Calculated properties

Sr₂GaVO₆ (space group Fm3̄m) by r²SCAN => C11 303 GPa, C12 126 GPa, C44 125 GPa
Ag₃VF₈ (space group C222) by r²SCAN (remark: elastically unstable) => C11 11.5 GPa, C12 12.5 GPa, C13 12.8 GPa, C22 29.8 GPa, C23 24.5 GPa, C33 50.2 GPa